First-principles data

Ga3Al3AsP5 (space group #1), 2 GPa / GLLB-SC / hole effective mass (harmonic mean over directions) 0.303 m₀